DFT results

| Crystal | Space group | System | Functional | Remark | Isotropic ⁴⁷Ti hyperfine coupling a [MHz] |
|---|---|---|---|---|---|
| rutile TiO2 | P42/mnm | F on O's site next to F on O's site, charge +1, spin 1/2, about C1 symmetry, nucleus: Ti with 6 O at 2.01 to 2.04 Å, with the most spin | DD-PBE0 on HSE06 geometries | hardly checked against measurements for such a metal; this charge is never the stable one; much of the isotropic part may be the PAW potential's error; the orbital term is left out, and may be large | 21.8 |